Task: estimate the vdW-DF2 result for Ag replacing Cu (site 1 of 2) in Cu3Si in Pmmn, No. 59 (1 in every 24 substituted) (remark: doubtful: it includes the strain energy of another functional's geometry).
Answer: energy of substitution 0.69 eV

Q: What does PBEsol give for MnPdNi6 in P-6m2?
A: The density of states within about 0.4 eV of the Fermi energy is 1.312 states/eV per atom, the spin polarisation near the Fermi level is -39.67 % and the highest spin magnetic moment among all atomic sites is 3.184 μ_B.

Q: What does r²SCAN give for Ge replacing B in LiBC4N4 in P-43m, No. 215 (1 in every 4 substituted)?
A: The energy of substitution is 5.13 eV.

Task: estimate the r²SCAN result for S replacing P (site 3 of 3) in CuSi2P3 in Cc, No. 9 (1 in every 18 substituted).
Answer: cell length a 6.368 Å, lattice parameter b 11.11 Å, cell parameter along the c axis 6.391 Å, average of the 4 shortest interatomic distances from the doping site 2.351 Å and ΔV/V (per-atom volumes) 0.005 %

Task: estimate the MACE-MPA-0 (machine-learned potential) result for Cs4Cu2SbBi in Amm2, No. 38.
Answer: formation energy per atom -0.24 eV per atom

Q: What does r²SCAN give for Te substituting for Se (site 2 of 3) in a sheet of PtSSe (1 in 9)?
A: The cell length a is 3.628 Å, the lattice parameter b is 18.85 Å, the geometric thickness (center to center of the outermost atoms) is 3.065 Å, the average of the 3 shortest interatomic distances from the doping site is 2.640 Å and the per-atom area change ΔA/A0 is 0.724 %.

Task: estimate the PBEsol result for a neutral C vacancy (4-fold site) in SnSi5C2Ge4 in P3m1 (36-atom cell).
Answer: density of states within about 0.4 eV of the Fermi energy 0.256 states/eV per atom

Q: What does HSE06 give for a neutral vanadium monovacancy (site 2 of 4) in CaV4O8 in P1, No. 1 (pure-element reservoirs, 26-atom supercell) (remark: doubtful: it includes the strain energy of another functional's geometry)?
A: The formation energy is 4.55 eV.

Task: estimate the PBEsol result for Pt replacing Ni in L12 Ni3Fe (1 in every 24 substituted).
Answer: cell length a 3.507 Å, average of the 12 shortest interatomic distances from the doping site 2.529 Å and ΔV/V (per-atom volumes) 1.682 %

Task: estimate the SOGGA result for Pd3Sn in I4/mmm, No. 139 (remark: doubtful: it includes the strain energy of another functional's geometry).
Answer: formation energy per atom -0.54 eV per atom

Q: What does PET-OMat-S (machine-learned potential) give for ScVIr6 in P4/mmm?
A: The ΔH_mix relative to VIr3 (Pm-3m) and ScIr3 (Pm-3m) is -10.29 meV atom⁻¹.

Task: estimate the HSE06 result for Y3Pd2 in P4/mbm, No. 127.
Answer: density of states within about 0.2 eV of the Fermi energy 0.598 states/eV per atom

Task: estimate the HSE06 result for 6H-SiC.
Answer: calculated maximum gap around the Fermi energy 2.924 eV and calculated energy separation between the highest filled and lowest empty states 2.924 eV
When SiC (P63mc) is measured, the band gap is 3.0 eV (6H, indirect).

Task: estimate the r2SCAN+D3(BJ) result for the (10-10) surface of In5AlAs6 in P31m (19.1 Å film).
Answer: γ_surf 0.66 J m⁻²

Task: estimate the SOGGA result for the (001) surface of LaPd2Au in Pmma (6.8 Å film).
Answer: density of states within about 0.2 eV of the Fermi energy 0.559 states/eV per atom

Task: estimate the HSE06+D3(BJ) result for an ultrathin sheet of OsOF3 in Cmcm, No. 63 (2-layer slab).
Answer: E_vac − EF 8.32 eV

Q: What does HSE06 give for the (110) surface of V2Sn in I4/mmm (4.6 Å film) (remark: doubtful: it includes the strain energy of another functional's geometry)?
A: The γ_surf is 1.46 J m⁻².

Q: What does HSE06 give for Ga3PAsSb in Pmn2_1, No. 31?
A: The calculated maximum gap around the Fermi energy is 0.910 eV and the calculated energy separation between the highest filled and lowest empty states is 0.910 eV.

Task: estimate the r²SCAN result for La2Ni3MnGe4 in P-4m2, No. 115.
Answer: cell length a 4.194 Å and cell parameter along the c axis 10.06 Å

Task: estimate the r²SCAN result for I replacing Te in In2Te in P-3m1, No. 164 (1 in every 9 substituted) (remark: doubtful).
Answer: density of states within about 0.4 eV of the Fermi energy 0.259 states/eV per atom

Q: What does PBEsol give for the PbSnSTe (010) surface in Cm, No. 8 (4.3 Å thick film)?
A: The γ_surf is 0.24 J m⁻².

Task: estimate the r²SCAN result for a neutral Ga monovacancy (3-fold site) in Sr2Au3Ga6 in P31m, No. 157 (pure-element reservoirs, 33-atom supercell).
Answer: formation energy 1.13 eV

Task: estimate the r²SCAN result for Hf2Ta3 in C2/m, No. 12.
Answer: formation energy per atom 0.12 eV per atom

Task: estimate the r²SCAN result for CrAg3S4 in Fmm2, No. 42.
Answer: net spin moment 0.13 μ_B/atom